DFT results

Task: estimate the rev-vdW-DF2 result for HCHO adsorbed on Mo(110) with a precoverage of 1.7 C6H6 nm⁻² (in-plane cell area 1.75 nm²) (remark: this method missed its lab check on clean surfaces).
Answer: adsorption energy (negative values indicate binding) -2.40 eV